According to r²SCAN+rVV10, Mo/Cu(111) (single adatom, 1.5% biaxial compression) (remark: this method missed its lab check on metal adatoms) has an adsorption energy relative to the free atom (negative = bound) of -2.540 eV.